First-principles data

## NaCuHgHfSSe3 [P1]
DFT (PBEsol) results
remark: doubtful
total (electronic + ionic) dielectric constant: 14.3

## Cs2NaIrCl6 [Fm-3m]
DFT (PBEsol) results
total (electronic + ionic) dielectric constant: 7.0

## rhombohedral BaTiO3
DFT (PBEsol) results
remark: doubtful: two programs disagree under PBEsol
total (electronic + ionic) dielectric constant: 56.6
experimental value: static permittivity 500 (trigonal, 173 to 203 K, approximate, below 1e8 Hz)

## Y2InCu3O6 [C2/m]
r²SCAN+D3(BJ)-ATM results
total (electronic + ionic) dielectric constant: 9.9

## ThOsH6 [R-3m], +2% biaxial strain in the (10-10) plane
DFT (PBEsol) results
total (electronic + ionic) dielectric constant: 48.7

## scheelite-type BaMoO4 [I41/a], +1.5% biaxial strain in the (001) plane
r2SCAN meta-GGA results
total (electronic + ionic) dielectric constant: 9.6
experimental value: unstrained BaMoO4 (I41/a): static permittivity 9.3 (ceramic, microwave frequency)

## CaWO4 [I41/a]
r²SCAN+D3(BJ) results
total (electronic + ionic) dielectric constant: 10.4
experimental value: static permittivity 10 (ceramic, microwave frequency, sintered 1150 C)

## Na2TaBiO6 [R3], at 2 GPa
r2SCAN meta-GGA results
remark: doubtful: the cell may not be fully relaxed
total (electronic + ionic) dielectric constant: 50.9

## AgAlSiS4 [I-4]
N12 results
total (electronic + ionic) dielectric constant: 7.5

## As4SiS8 [F-43m], at 2 GPa
r2SCAN meta-GGA results
total (electronic + ionic) dielectric constant: 25.5

## GaAl3N4 [Pmn21]
r2SCAN meta-GGA results
total (electronic + ionic) dielectric constant: 8.6

## CaCd2Ga2N4 [Cm], on the lattice of CaMg2Ga2N4
DFT (PBEsol) results
remark: doubtful
total (electronic + ionic) dielectric constant: 18.7

## YAgS2 [P212121]
DFT (PBEsol) results
total (electronic + ionic) dielectric constant: 17.0

## Cu2Al2SeS3 [C2]
DFT (PBEsol) results
total (electronic + ionic) dielectric constant: 9.2

## AgCd2AlS4 [I-42m]
r2SCAN meta-GGA results
total (electronic + ionic) dielectric constant: 8.5

## Na2LaTlI6 [R3], at 3 GPa
r²SCAN+D4 results
total (electronic + ionic) dielectric constant: 7.6